Calculated properties

formula	space group	theory	result
Co₂Cr₂Th₄Si₆CSe₂	#139	r²SCAN	density 8.02 g/cm³; energy above competing phases 35 meV/atom; cohesive energy 5.62 eV/atom; states at Fermi level 0.34 per eV per atom
Sc3MgO	P3m1	r²SCAN	density 3.08 g/cm³; energy above competing phases 84 meV/atom; cohesive energy 4.57 eV/atom; states at Fermi level 0.47 per eV per atom
half-Heusler FeTiSb	-	r²SCAN	density 6.94 g/cm³; energy above competing phases 22 meV/atom; cohesive energy 4.32 eV/atom; states at Fermi level 0.40 per eV per atom
W₉Nb	#123	r²SCAN	density 18.03 g/cm³; energy above competing phases 11 meV/atom; cohesive energy 7.83 eV/atom; states at Fermi level 0.40 per eV per atom
Zr₄Lu₃O₁₂	#146	r²SCAN	density 7.56 g/cm³; energy above competing phases 46 meV/atom; cohesive energy 7.39 eV/atom; states at Fermi level 0.10 per eV per atom
SnGa₄ZnBeGeP₈	#31	r²SCAN	density 4.09 g/cm³; energy above competing phases 23 meV/atom; cohesive energy 3.57 eV/atom
Zn₂BeP₂	#1	r²SCAN	density 4.05 g/cm³; energy above competing phases 25 meV/atom; cohesive energy 2.97 eV/atom
TiTa2InB4	Pmmm	r²SCAN	density 10.05 g/cm³; energy above competing phases 223 meV/atom; cohesive energy 6.61 eV/atom; states at Fermi level 0.37 per eV per atom
Bi2Cd2O7	Fd-3m	r²SCAN	density 8.22 g/cm³; energy above competing phases 44 meV/atom; cohesive energy 3.45 eV/atom; states at Fermi level 0.08 per eV per atom
Ti₂ZrLa₂SrNa₂O₁₁	#100	r²SCAN	density 5.03 g/cm³; energy above competing phases 64 meV/atom; cohesive energy 6.34 eV/atom
Re₂Hf₃Li	#129	r²SCAN	density 14.49 g/cm³; energy above competing phases 15 meV/atom; cohesive energy 6.19 eV/atom; states at Fermi level 0.66 per eV per atom
Be₂MgN₂	#164	vdW-DF-cx	density 3.05 g/cm³; energy above competing phases -98 meV/atom
CoThC₂	#38	r²SCAN	density 9.96 g/cm³; cohesive energy 6.80 eV/atom; states at Fermi level 0.48 per eV per atom
Zn₂CuPS	#137	r²SCAN	density 4.90 g/cm³; energy above competing phases 158 meV/atom; cohesive energy 3.00 eV/atom
Os₂ReVTi₈B₁₂	#10	GGA-PBEsol	density 7.97 g/cm³; energy above competing phases 25 meV/atom; states at Fermi level 0.20 per eV per atom
TaHf₂N	#166	r²SCAN	density 14.15 g/cm³; energy above competing phases 88 meV/atom; cohesive energy 7.30 eV/atom; states at Fermi level 0.72 per eV per atom
Mn₂TiNa₂As₂O₂	#139	r²SCAN	density 4.76 g/cm³; cohesive energy 4.27 eV/atom
Mo3N2	R-3c	rev-vdW-DF2	density 9.25 g/cm³; energy above competing phases 76 meV/atom; states at Fermi level 0.62 per eV per atom
ordered Hf₀.₈₇₅Zr₀.₁₂₅O₂	#119	r²SCAN	density 9.94 g/cm³; energy above competing phases 45 meV/atom; cohesive energy 7.74 eV/atom
Nb₃N₂	#194	r2SCAN+rVV10	density 8.26 g/cm³; cohesive energy 7.05 eV/atom; states at Fermi level 0.558 per eV per atom
ordered Ba₀.₇₅Sr₀.₂₅O	#221	r²SCAN	density 5.74 g/cm³; energy above competing phases 36 meV/atom; cohesive energy 5.19 eV/atom
Ga₃Nb₆N₂	#162	r²SCAN	density 7.96 g/cm³; energy above competing phases 186 meV/atom; cohesive energy 5.75 eV/atom; states at Fermi level 0.45 per eV per atom
HfRuRh2In2	Cmmm	r²SCAN	density 11.98 g/cm³; energy above competing phases 6 meV/atom; cohesive energy 5.39 eV/atom; states at Fermi level 0.23 per eV per atom
MoTiB₄	#191	r²SCAN	density 6.03 g/cm³; energy above competing phases 71 meV/atom; cohesive energy 6.56 eV/atom; states at Fermi level 0.36 per eV per atom